DFT results

Calculations on the neutral oxygen interstitial in Ni2PtMn (space group P4/mmm) (32-atom supercell) with r2SCAN yield a density of states within about 0.4 eV of the Fermi level of 0.617 states/eV per atom and a spin polarisation near the Fermi level of -25.02 %.
Calculations on a Ga3CoTi2(10-10) slab (space group P63/mmc) (slab thickness = 13.0 Å) with PBEsol yield a calculated band gap of 0.00 eV.
Calculations on Ga2Cr2Se5S (space group Cm) with vdW-DF2 yield a volume of 24.5 Å³/atom.
Calculations on Ca3Ni7Ge2 (space group R-3m) with HSE06 yield a calculated band gap of 0.00 eV.